Rh2NiSn (Fm-3m), (2 2 1) surface plane by r²SCAN -> surface energy per unit area 1.8 J/m2
titanium diantimonide (TiSb2) (I4/mcm), (1 0 1) surface plane by r²SCAN -> surface energy per unit area 0.9 J/m2
Ca7ZnSc16Se32 (C2/m) by HSEsol -> magnetization M 0.0 μB per atom
ordered AlSb0.5As0.5 (P-4m2) by DD-RSH-CAM with spin-orbit coupling -> calculated difference between the lowest direct and fundamental band gaps (E_dir − Eg) in DD-RSH-CAM 0.00 eV
calcite-type GaBO3 (R-3c) by HSE06 -> εs 10
TaPd6Pt (I4/mmm) by r²SCAN -> magnetization M 0.0 μB per atom
YIrGe2 (Immm) by r²SCAN -> magnetization M 0.0 μB per atom
ZnMnO3 (R-3) by HSE06 -> calculated Eg 3.4 eV